PBEsol gives Ti₃RhMnCo in I4/mmm, #139 an energy of mixing from Ti3RhCo2 and Ti3RhMn2 in the P4/mmm structure of -20.49 meV/atom, a Poisson's ratio (Hill average) of 0.331, a longitudinal speed of sound in a polycrystal of 6.340 km/s, a transverse speed of sound in a polycrystal of 3.186 km/s and an elastic Debye temperature of 450.0 K.